[HSE06 hybrid DFT] V_O–N complex near the a-Al2O3/a-In3GaZn2O8 interface, 2.6 Å into the amorphous In3GaZn2O8 from interface 1 (remark: one site in one model; a metastable level; the glass itself may hold the carrier; includes a wider rearrangement of the stack; this method missed its lab check): defect level (+2/+1) above EV of a-In3GaZn2O8 = 2.10 eV, defect level (0/-1) above EV of a-In3GaZn2O8 = 1.49 eV
[LAK with a full core hole on r2SCAN geometries] a-InGaZnO (In:Ga:Zn = 4:1:1), O atom (of a hydroxyl; neighbours In at 2.12 Å (which has 5 O), In at 2.21 Å (6 O), Zn at 2.36 Å (5 O); H at 0.984 Å; 0.98 Å from the defect) at interstitial H (charge +1; as a hydroxyl; nearest metals Ga at 2.5 Å, In at 2.5 Å, In at 2.5 Å, Zn at 2.7 Å and In at 3.3 Å), 1 eV broadening, energy scale calibrated to ZnO's measured peak (remark: not checked against measurements; a learned potential made the glass): oxygen K-edge photoabsorption cross section at peak 1 of 3 = 0.95 Mb, σ_peak (O K-edge, 2nd of 3 peaks) = 1.14 Mb, σ_abs at the 3rd of 3 O K-edge peaks = 0.63 Mb